{"formula": "Mo3N4", "sg": "No. 60", "xc": "DFT-r2SCAN", "calculated density [g cm⁻³]": 7.51, "cohesive energy (E_coh) [eV/atom]": 5.71, "electronic DOS g(EF) [per eV per atom]": 0.013}
{"formula": "Zr3PtB3", "sg": "No. 38", "xc": "DFT-r2SCAN", "calculated density [g cm⁻³]": 8.80, "cohesive energy (E_coh) [eV/atom]": 6.84, "electronic DOS g(EF) [per eV per atom]": 0.437}
{"formula": "PdSi3", "sg": "No. 11", "xc": "DFT-r2SCAN", "calculated density [g cm⁻³]": 4.39, "energy above the convex hull of competing phases [meV per atom]": 58, "cohesive energy (E_coh) [eV/atom]": 4.72, "electronic DOS g(EF) [per eV per atom]": 0.13}
{"formula": "Li3Ba2EuBi3", "sg": "P63/mcm", "xc": "r2SCAN+rVV10", "calculated density [g cm⁻³]": 6.34, "energy above the convex hull of competing phases [meV per atom]": 19, "cohesive energy (E_coh) [eV/atom]": 3.14}
{"formula": "TcRu3", "sg": "Pmm2", "xc": "DFT-r2SCAN", "calculated density [g cm⁻³]": 12.20, "energy above the convex hull of competing phases [meV per atom]": 13, "cohesive energy (E_coh) [eV/atom]": 6.34, "electronic DOS g(EF) [per eV per atom]": 0.71}
{"formula": "ordered InTe0.5Se2.5", "sg": "No. 1", "xc": "r2SCAN+rVV10", "calculated density [g cm⁻³]": 5.32, "energy above the convex hull of competing phases [meV per atom]": 67, "cohesive energy (E_coh) [eV/atom]": 3.02}
{"formula": "Cs2EuO2", "sg": "No. 2", "xc": "DFT-r2SCAN", "calculated density [g cm⁻³]": 4.98, "energy above the convex hull of competing phases [meV per atom]": 14, "cohesive energy (E_coh) [eV/atom]": 3.81, "electronic DOS g(EF) [per eV per atom]": 0.73}
{"formula": "Cr2VO6", "sg": "No. 136", "xc": "r2SCAN+U", "calculated density [g cm⁻³]": 4.81, "energy above the convex hull of competing phases [meV per atom]": 39, "electronic DOS g(EF) [per eV per atom]": 0.16}
{"formula": "TlBaF5", "sg": "C2/c", "xc": "r2SCAN+rVV10", "calculated density [g cm⁻³]": 7.12, "energy above the convex hull of competing phases [meV per atom]": -3, "cohesive energy (E_coh) [eV/atom]": 4.34}
{"formula": "Cr3Mn3In2", "sg": "No. 99", "xc": "DFT-r2SCAN", "calculated density [g cm⁻³]": 6.89, "energy above the convex hull of competing phases [meV per atom]": 67, "cohesive energy (E_coh) [eV/atom]": 3.08, "electronic DOS g(EF) [per eV per atom]": 0.49}
{"formula": "BaSr5As3", "sg": "P1", "xc": "DFT-r2SCAN", "calculated density [g cm⁻³]": 4.08, "energy above the convex hull of competing phases [meV per atom]": 48, "cohesive energy (E_coh) [eV/atom]": 3.27}
{"formula": "AgAu6Cd2In", "sg": "No. 47", "case": "no spin", "xc": "r2SCAN+rVV10", "calculated density [g cm⁻³]": 15.00, "cohesive energy (E_coh) [eV/atom]": 3.29, "electronic DOS g(EF) [per eV per atom]": 0.282}
{"formula": "GeF4", "sg": "No. 64", "case": "no spin", "xc": "r2SCAN+rVV10", "calculated density [g cm⁻³]": 4.34, "cohesive energy (E_coh) [eV/atom]": 4.08, "observed": "GeF4 (I-43m): density = 3.148 g/cm³ (solid)"}
{"formula": "Ti2OSe2", "sg": "No. 62", "xc": "r2SCAN+rVV10", "calculated density [g cm⁻³]": 5.34, "energy above the convex hull of competing phases [meV per atom]": 110, "cohesive energy (E_coh) [eV/atom]": 5.50, "electronic DOS g(EF) [per eV per atom]": 0.25}
{"formula": "LiCa6NiGe2O12", "sg": "No. 155", "xc": "DFT-r2SCAN", "calculated density [g cm⁻³]": 4.22, "cohesive energy (E_coh) [eV/atom]": 5.32}
{"formula": "Ta2ON2", "sg": "No. 36", "xc": "r2SCAN+rVV10", "calculated density [g cm⁻³]": 11.90, "energy above the convex hull of competing phases [meV per atom]": 32, "cohesive energy (E_coh) [eV/atom]": 7.71}